Simulation summary

r²SCAN+U predicts that MnV₂TeO₇ in P-1 has a volumetric mass density of 4.56 g/cm3 and an energy above the lowest-energy combination of other phases of -13 meV/atom. r²SCAN predicts that W2B in I4/mcm has a volumetric mass density of 17.11 g/cm3, an energy above the lowest-energy combination of other phases of -16 meV/atom, a cohesive energy per atom of 7.64 eV atom⁻¹ and a D(E_F) of 0.54 per eV per atom. In the lab, it shows a density of 17.09 g/cm³ (tetragonal, theoretical density). r²SCAN predicts that Ho₅Ir₂O₁₂ in C2/m has a volumetric mass density of 9.43 g/cm3, an energy above the lowest-energy combination of other phases of 13 meV/atom and a D(E_F) of 0.24 per eV per atom. r²SCAN gives MoMn3B4 in Pm a volumetric mass density of 6.97 g/cm3, an energy above the lowest-energy combination of other phases of 24 meV/atom, a cohesive energy per atom of 5.47 eV atom⁻¹ and a D(E_F) of 0.24 per eV per atom. r²SCAN gives YHf₂N in Cmmm a volumetric mass density of 9.90 g/cm3, an energy above the lowest-energy combination of other phases of 104 meV/atom, a cohesive energy per atom of 6.33 eV atom⁻¹ and a D(E_F) of 0.83 per eV per atom. r²SCAN gives Pt2CuSn in P4/mmm a volumetric mass density of 15.28 g/cm3, an energy above the lowest-energy combination of other phases of 60 meV/atom, a cohesive energy per atom of 4.97 eV atom⁻¹ and a D(E_F) of 0.29 per eV per atom. r²SCAN gives SrCa₂Ti₂O₇ in I4/mmm a volumetric mass density of 4.25 g/cm3, an energy above the lowest-energy combination of other phases of 21 meV/atom and a cohesive energy per atom of 6.33 eV atom⁻¹. r²SCAN gives ZrTa₃N₆ in P2₁/m a volumetric mass density of 10.88 g/cm3, an energy above the lowest-energy combination of other phases of 27 meV/atom, a cohesive energy per atom of 7.21 eV atom⁻¹ and a D(E_F) of 0.17 per eV per atom. r²SCAN gives CuAlSnSe₄ in I-4 a volumetric mass density of 4.95 g/cm3, an energy above the lowest-energy combination of other phases of 4 meV/atom and a cohesive energy per atom of 3.59 eV atom⁻¹. vdW-DF3-opt2 predicts that AuSeO₃ in P-1 has a volumetric mass density of 6.92 g/cm3 and an energy above the lowest-energy combination of other phases of 31 meV/atom. r²SCAN+U gives RbFeF4 in Pmmn a volumetric mass density of 3.94 g/cm3 and an energy above the lowest-energy combination of other phases of -10 meV/atom. r²SCAN gives Cu₂BeSnTe₄ in I-42m a volumetric mass density of 5.84 g/cm3, an energy above the lowest-energy combination of other phases of 24 meV/atom and a D(E_F) of 0.07 per eV per atom. r²SCAN gives ZrTiZnN in Cmcm a volumetric mass density of 6.51 g/cm3, an energy above the lowest-energy combination of other phases of -18 meV/atom, a cohesive energy per atom of 5.37 eV atom⁻¹ and a D(E_F) of 0.50 per eV per atom. r²SCAN predicts that Ti₈C₃N₄ in C2/m has a volumetric mass density of 5.08 g/cm3, an energy above the lowest-energy combination of other phases of 26 meV/atom, a cohesive energy per atom of 6.80 eV atom⁻¹ and a D(E_F) of 0.26 per eV per atom. r²SCAN predicts that W₂FeB₂ in Immm has a volumetric mass density of 14.30 g/cm3, an energy above the lowest-energy combination of other phases of 16 meV/atom, a cohesive energy per atom of 6.96 eV atom⁻¹ and a D(E_F) of 0.41 per eV per atom. r²SCAN gives Ba₂SrTeO₆ in C2/m a volumetric mass density of 6.12 g/cm3, an energy above the lowest-energy combination of other phases of -45 meV/atom and a cohesive energy per atom of 5.08 eV atom⁻¹. r²SCAN gives Mg6MnO8 in Fm-3m a volumetric mass density of 3.73 g/cm3, an energy above the lowest-energy combination of other phases of -13 meV/atom and a cohesive energy per atom of 5.24 eV atom⁻¹. r²SCAN gives Tc₂Si in Pnma a volumetric mass density of 9.16 g/cm3, an energy above the lowest-energy combination of other phases of 189 meV/atom, a cohesive energy per atom of 5.97 eV atom⁻¹ and a D(E_F) of 0.89 per eV per atom. GGA-PBEsol gives CrMnB₃ in Cmcm a volumetric mass density of 6.10 g/cm3, an energy above the lowest-energy combination of other phases of 15 meV/atom and a D(E_F) of 0.42 per eV per atom. r²SCAN gives Fe₄Al₃ in C2/m a volumetric mass density of 5.79 g/cm3 and a cohesive energy per atom of 4.34 eV atom⁻¹. r²SCAN gives VCo₅ in Cmmm a volumetric mass density of 8.66 g/cm3, an energy above the lowest-energy combination of other phases of 55 meV/atom, a cohesive energy per atom of 4.71 eV atom⁻¹ and a D(E_F) of 0.76 per eV per atom. r²SCAN+U gives Sr3Cr2O6 in I4/mmm a volumetric mass density of 5.11 g/cm3 and an energy above the lowest-energy combination of other phases of 40 meV/atom. r²SCAN predicts that BaMg₃TiN₄ in Cm has a volumetric mass density of 4.16 g/cm3, an energy above the lowest-energy combination of other phases of -11 meV/atom and a cohesive energy per atom of 4.65 eV atom⁻¹. r²SCAN gives alpha-Sr₂CrO₄ in I4/mmm a volumetric mass density of 5.38 g/cm3, an energy above the lowest-energy combination of other phases of -8 meV/atom, a cohesive energy per atom of 5.44 eV atom⁻¹ and a D(E_F) of 0.22 per eV per atom. r²SCAN+rVV10 gives CaPbTe₂ in R-3m a volumetric mass density of 6.26 g/cm3, an energy above the lowest-energy combination of other phases of 25 meV/atom and a cohesive energy per atom of 3.76 eV atom⁻¹. r²SCAN+U predicts that MnMoO₄ (manganese molybdate) in C2/c has a volumetric mass density of 4.16 g/cm3. Experiment gives MnMoO4 (monoclinic, C2/m) a density of 4.05 g/cm³ (298 K). r²SCAN gives Sr2O(CN2) in R-3m a volumetric mass density of 3.79 g/cm3, an energy above the lowest-energy combination of other phases of 27 meV/atom and a cohesive energy per atom of 5.56 eV atom⁻¹. r²SCAN+rVV10 predicts that YI2Cl in C2/m has a volumetric mass density of 3.93 g/cm3, an energy above the lowest-energy combination of other phases of 26 meV/atom and a cohesive energy per atom of 4.10 eV atom⁻¹. r²SCAN predicts that Sc₃IrC₄ in C2/m has a volumetric mass density of 6.71 g/cm3, an energy above the lowest-energy combination of other phases of -23 meV/atom, a cohesive energy per atom of 6.83 eV atom⁻¹ and a D(E_F) of 0.17 per eV per atom. revTPSS predicts that CaIn₃ in Pm-3m has a volumetric mass density of 6.44 g/cm3 and a D(E_F) of 0.41 per eV per atom. r²SCAN predicts that FeB (iron monoboride) in Cmcm has a volumetric mass density of 6.87 g/cm3, an energy above the lowest-energy combination of other phases of -51 meV/atom, a cohesive energy per atom of 5.69 eV atom⁻¹ and a D(E_F) of 0.46 per eV per atom. In the lab, FeB (Pnma) shows a density of 6.75 g/cm³. r²SCAN gives NbRh4Pt4 in I4/mmm a volumetric mass density of 16.09 g/cm3, an energy above the lowest-energy combination of other phases of -21 meV/atom, a cohesive energy per atom of 6.04 eV atom⁻¹ and a D(E_F) of 0.79 per eV per atom.